Computed values

MoO2Br2 on Mo3Si(110) with Si termination and an O precoverage of 11.8 per nm², 1.35 nm² cell by rev-vdW-DF2 (remark: the surface itself rearranges; the layer rearranges into a higher form than its reference, and a lower one may exist; the layer has a lower arrangement that the search missed) => maximum Mo-O bond length within the adsorbate 2.06 Å